When Sr2Ca2MgCdP4 in Cm is calculated with GW (G₀W₀@HSE06), the calculated min. direct gap is 2.345 eV.

When Cd2FeHgTe4 in Pmm2 is calculated with DFT (r2SCAN), the lattice constant a is 4.580 Å, the lattice constant b is 9.151 Å, the cell parameter along the c axis is 6.379 Å, the density is 6.159 g/cm³ and the mean nearest-neighbour (NN) spacing is 2.738 Å.

We ran hybrid DFT (HSE06) on HfTi3C3Si in R3m and found that its cell volume per atom is 12.1 Å^3/atom.

We ran DFT (r2SCAN) on CuBiO2 in P21/m (remark: doubtful) and found that its density is 7.816 g/cm³ and its shortest distance between bismuth and a neighbouring atom is 2.165 Å.